We ran r2SCAN on Sr2Ca2Zn2P2BiSb (Cm) (remark: doubtful) and found that its electron effective mass is 0.28 mₑ.

We ran MACE-MPA-0 (machine-learned potential) on HfZrGa (P4/nmm) and found that its lowest zone-center optical phonon frequency (negative if imaginary) is 51.52 cm-1.

When Sb3Se2 (R-3m) (-2.4% biaxial strain in the (0001) plane) is calculated with r2SCAN+SOC (remark: doubtful), the strain energy is 6.514 meV/atom.

We ran MS0 on Ta5Mo3 (Cmmm) and found that its average DOS within approximately ±0.2 eV of the Fermi level is 0.822 states/eV per atom.